Computed values

Sr4Ag4Te3SBr4 (I4mm) was studied in LDA (remark: doubtful: it includes the strain energy of another functional's geometry), where its mixing energy relative to SrAgTeBr and SrAgSBr in the P4/nmm structure equals -2.455 meV atom⁻¹.
Ag₄Sr₄TeS₃Br₄ (I4mm) was studied in PBEsol (remark: doubtful: the cell and its end members may not have kept one structure), where its mixing energy relative to SrAgTeBr and SrAgSBr in the P4/nmm structure equals 8.448 meV atom⁻¹.